r²SCAN gives La4RhPt3 (Pmm2) a single-crystal elastic constant C11 of 120 GPa, a single-crystal elastic constant C12 of 78.1 GPa, a single-crystal elastic constant C13 of 63.3 GPa, a single-crystal elastic constant C22 of 110 GPa, a single-crystal elastic constant C23 of 85.3 GPa and a single-crystal elastic constant C33 of 108 GPa.
r²SCAN gives Nb2TiBaO8 (C2/m) a single-crystal elastic constant C46 of -7.6 GPa.
r2SCAN+rVV10 gives C22H23ClN2O3 (P1) a single-crystal elastic constant C45 of -2.0 GPa, a single-crystal elastic constant C46 of -3.8 GPa and a single-crystal elastic constant C56 of -0.5 GPa.
r²SCAN gives Al5Pd2Mg (Immm) a single-crystal elastic constant C11 of 93.1 GPa, a single-crystal elastic constant C12 of 76.1 GPa, a single-crystal elastic constant C13 of 99.2 GPa, a single-crystal elastic constant C22 of 171 GPa, a single-crystal elastic constant C23 of 72.4 GPa and a single-crystal elastic constant C33 of 111 GPa.